Compound & Space group & Case & Method & Remark & Result \\
\hline
TaBa2F9 & P-62m & - & r2SCAN & - & mass per unit volume 6.25 g/cc; energy above the lowest-energy combination of other phases 37 meV atom⁻¹; cohesive energy per atom 5.53 eV/atom \\
SnAlTi3B3 & P-6m2 & - & PBEsol & - & net magnetic moment μ 0.0 Bohr magnetons per atom \\
In4CdCaSe4S4 & F-43m & - & r²SCAN+rVV10 & - & ΔHf -0.9 eV/atom \\
ThSi (thorium monosilicide) & Cmcm & (010) face & r²SCAN+rVV10 & - & E_surf 1.6 J m⁻² \\
Ga3IO8 & P2 & - & optB86b-vdW & - & net magnetic moment μ 0.0 Bohr magnetons per atom \\
MgIn2Se4 (magnesium indium selenide) & Imma & - & r²SCAN+rVV10 & - & ΔHf -0.9 eV/atom \\
Cu3Na3P2 & R-3m & - & DD-r²SCANH with spin-orbit coupling & - & minimum direct energy gap less the fundamental gap with the dielectric-dependent hybrid DD-r²SCANH 0.24 eV \\
MgHfO3 (magnesium hafnate) & Pnma & - & r2SCAN & - & ΔHf -3.4 eV/atom \\
Cu15O16 & C2/m & - & r2SCAN & - & average volume per atom 11 Å^3/atom \\
IrNi3Se8 (11-23) & R-3 & - & r2SCAN & - & workfunction 5.3 eV \\
PtTi2B3 (0001) & P-3m1 & slab: large & r2SCAN & - & E_ads(H) from r2SCAN -0.13 eV; OH adsorption energy (r2SCAN) 0.73 eV; r2SCAN adsorption energy of H relative to that of OH -0.86 eV \\
Ru2Er3Ge2Si (010) & Cmcm & - & r2SCAN & - & E_ads(N) from r2SCAN -1.59 eV \\
CoV3O9 & C2/c & - & r2SCAN & - & shear modulus of elasticity 35 GPa; E 85 GPa \\
Pd6Ge2S & P-62m & (11-21) surface & r2SCAN & on the PdS side of (11−21), with the saddle 0.05 eV below the gas & ΔE‡_diss from H2(g) (r²SCAN) 0 eV \\
ZnTlB5O10 (10-1) & P21/c & - & r2SCAN & - & E_surf 0.9 J m⁻² \\
Heusler TiMnCo2 & Fm-3m & - & r2SCAN & - & ΔHf -0.4 eV/atom \\